We ran BLYP on neutral antisite Ni on the Zn sublattice in Cu6 Ni1 Zn1 (space group P4/mmm) (32-atom cell, from the pure elements) (remark: doubtful: it includes the strain energy of another functional's geometry) and found that its defect formation enthalpy ΔH$_{f}$ is 0.13 eV.